Calculated properties

transition-state theory on optB88-vdW//r²SCAN+rVV10 run on a-Ta2O5 with a surface OH coverage of 4.7 per nm², reaction O-H* + MoCl5 → O-MoCl4* + HCl at a full inhibitor layer of acetic acid (bound by AcOH + OH* → C2H3O2* + H2O; 3.9 per nm²), less one molecule per cell,, at a gas pressure of 10 Pa, in a 1.27 nm² simulation cell (remark: not checked against measurements; one patch of a glass that a learned potential made; the slab has a lower form; with estimated vibrations) finished: Arrhenius activation energy of the reaction from the adsorbed state (400 °C) = 1.03 eV, log10 of the rate constant of the reaction from the adsorbed state in s⁻¹ (400 °C) = 5.5, log10 of the reverse rate constant in s⁻¹ (400 °C) = 6.8, log10 of the reaction probability per collision (400 °C) = 0.0
r2SCAN meta-GGA run on polar orthorhombic (Pca21) ZrO2 with Mg on 3.12% of the cation sites and compensating vacancies on 1.56% of the O sites, on a (111) polar-phase template at +1% epitaxial strain, in its own energetically favored orientation, one Zr31MgO63 quasirandom configuration (remark: not checked against measurements) finished: energy relative to the polar Pca21 film = 0.0 meV per formula unit
r²SCAN + Landauer transport run on Al at the Σ3 (110) twist grain boundary in bcc Mo, substituting for Mo, 4.75 solute atoms per nm² (remark: this method missed its lab check on pure metals' clean boundaries; the solute hardly binds there; the solute's site lies off the boundary plane; may not be converged) finished: specific resistance added to the clean boundary's = 0.384 fΩ m², specific resistance = 1.14 fΩ m², mean electron reflection probability = 57.0 %, Landauer conductance per area = 0.4980 ×10¹⁵ S/m²
r²SCAN+rVV10 on rescaled rev-vdW-DF2 geometries run on Br substituting for one Zr atom at a depth of 4.6 Å in Si-terminated ZrSi2(021), axes c < a < b, Br relaxes off the site (remark: the same calculation in rev-vdW-DF2 missed its lab check on pure metals; a host atom moved far off its site) finished: substitution energy (Br taken from gaseous HBr minus ½ H2, Zr returned to solid Zr) = 5.77 eV